Simulation summary

formula; method; calculated Eg^dir [eV]
rhombohedral caesium lead fluoride; DFT (LDA); 3.382